{"compound": "AgBiClP", "system": "2D sheet", "method": "rSCAN", "remark": "doubtful", "EA [eV]": 3.53}